Calculated properties

Calculations on a Zn atom (bonded to 4 O; 3.75 Å from the defect) at interstitial H (charge +1; as a hydroxyl; nearest metals Zn at 2.5 Å, Zn at 2.5 Å, In at 2.7 Å, Ga at 3.0 Å and Ga at 3.0 Å) in InGaZnO4 (amorphous, quench rate = 270 K/ps) with HSE06 on r2SCAN geometries (remark: such values missed their lab check; a learned potential made the glass; the sign means little, as η is near 1) yield a ⁶⁷Zn quadrupole coupling constant (C_Q) of -10.8 MHz.